DFT results

Sr2PtGaGe2 (space group P3m1), wavelength: 633, thickness: 10
functional: r²SCAN+rVV10, from the optical spectrum
ħω_p (Drude): 3.46 eV

TiRhPt2 (space group #123)
functional: r²SCAN, from the optical spectrum
ħω_p (Drude): 4.59 eV

KSc2Cu3P4 (space group #156)
functional: r²SCAN+rVV10, from the optical spectrum
ħω_p (Drude): 3.27 eV

RaAcAu3Pb (space group P3m1), wavelength: 633, thickness: 10
functional: r²SCAN, from the optical spectrum
ħω_p (Drude): 2.56 eV

Li2CaC6P (space group #156), wavelength: 633, thickness: 10
functional: PBE, from the optical spectrum
ħω_p (Drude): 3.92 eV

ZrCu2Be (space group Fm-3m), wavelength: 633, thickness: 10
functional: PBE, from the optical spectrum
ħω_p (Drude): 4.28 eV

Li3Pd2ZnSi2 (space group #160)
functional: r²SCAN, from the optical spectrum
ħω_p (Drude): 7.22 eV

MgRh6Ir (space group #225), wavelength: 633, thickness: 10
functional: PBEsol, from the optical spectrum
ħω_p (Drude): 7.15 eV

ZrCl3 (zirconium trichloride) (space group #193), wavelength: 633, thickness: 10
functional: PBE, from the optical spectrum
ħω_p (Drude): 2.35 eV

ScRhSb (space group #62)
functional: r²SCAN, from the optical spectrum
ħω_p (Drude): 3.36 eV

CsRbAu (space group #62)
functional: r²SCAN, from the optical spectrum
ħω_p (Drude): 1.90 eV

BaSrNb2O6 (space group #225), wavelength: 633, thickness: 10
functional: PBEsol, from the optical spectrum
ħω_p (Drude): 4.82 eV

NaAu4Hg (space group #216), wavelength: 633, thickness: 10
functional: r²SCAN, from the optical spectrum
ħω_p (Drude): 4.35 eV

LiMg3Au4Ge4 (space group #215)
functional: r²SCAN, from the optical spectrum
ħω_p (Drude): 6.24 eV

YNi2Zn3 (space group #191), wavelength: 633, thickness: 10
functional: PBEsol, from the optical spectrum
ħω_p (Drude): 5.62 eV

trigonal barium disilicide (space group #164)
functional: r²SCAN+rVV10, from the optical spectrum
ħω_p (Drude): 3.58 eV

Li2NiGe3 (space group #194), wavelength: 155, thickness: 10
functional: r²SCAN, from the optical spectrum
ħω_p (Drude): 4.55 eV

NiAs-type PtSb (space group P63/mmc), wavelength: 1064, thickness: 10
functional: PBEsol, from the optical spectrum
ħω_p (Drude): 6.54 eV

V6Si5 (space group #72), wavelength: 633, thickness: 10
functional: r²SCAN, from the optical spectrum
ħω_p (Drude): 2.19 eV

Sc2PdPt (space group #225)
functional: r²SCAN, from the optical spectrum
ħω_p (Drude): 6.07 eV

ScCl (scandium monochloride) (space group #166)
functional: r²SCAN+rVV10, from the optical spectrum
ħω_p (Drude): 1.24 eV

Pt5AgP (space group #123)
functional: r²SCAN, from the optical spectrum
ħω_p (Drude): 5.54 eV

CaAuGa (space group #62)
functional: r²SCAN, from the optical spectrum
ħω_p (Drude): 4.08 eV

γ-titanium aluminide (space group #123)
functional: r²SCAN, from the optical spectrum
ħω_p (Drude): 4.22 eV